Computed values

We ran HSE06 on r2SCAN geometries on the 24 Ga atoms in a-InGaZnO₄ obtained at a quenching rate of 270 K ps⁻¹ (pristine structure from quench run 8) (remark: such values missed their lab check; a learned potential made the glass) and found that its average absolute nuclear quadrupole coupling constant C_Q of ⁷¹Ga across all sites is 17.4 MHz, its average magnitude of C_Q(⁷¹Ga) for the 17 Ga atoms bonded to 4 O is 17.3 MHz and its average magnitude of C_Q(⁷¹Ga) for the 6 Ga atoms bonded to 5 O is 19.4 MHz.